Simulation summary

Ba3Br2Cl4 (Amm2) | PBEsol | conduction-band effective mass 0.62 m_e
Ba4Te3O (Pm-3m) | LDA | conduction-band effective mass 0.38 m_e
Na2CuTaS4 (I-42m) | HSEsol | conduction-band effective mass 0.73 m_e
AlPS2Se2 (C2) | r2SCAN | conduction-band effective mass 0.73 m_e
Li2InAlSe4 (I-4) | TASK | conduction-band effective mass 0.46 m_e
Ag2Al2TeSe3 (C2) | r2SCAN | conduction-band effective mass 0.16 m_e
CaBi2HfO6 (R3) | PBEsol | conduction-band effective mass 0.99 m_e
BeCdGe2Sb4 (I-4) | AK13 | conduction-band effective mass 0.04 m_e
NaLi4NBr2 (R-3m) | LDA | conduction-band effective mass 0.31 m_e
BaGa2O4 (barium gallate) (P6_322) | MVS | conduction-band effective mass 0.40 m_e
Mg2Cd5Te7 (Imm2) | OFR2 | conduction-band effective mass 0.12 m_e
Ba2Cu2HfSeS4 (C2/m) | HISS | conduction-band effective mass 0.47 m_e
TlNO3 (thallous nitrate) (R3m) | PBEsol | conduction-band effective mass 1.61 m_e
LiAlS2 (lithium aluminum disulfide) (P-3m1) | LDA (VWN) | conduction-band effective mass 0.43 m_e
ZnSiN2 (I-42d) | GLLB-SC | conduction-band effective mass 0.33 m_e
SrNb2O6 (strontium metaniobate) (C2/m) | PBEsol | conduction-band effective mass 1.09 m_e